Simulation summary

compound & symmetry & system & functional & remark & binding energy of a single interstitial F atom [eV] \\
\hline
La2AgIn8 & P4/mmm, #123 & interstitial fluorine (F_i) & r²SCAN & with the framework broken & 3.52 \\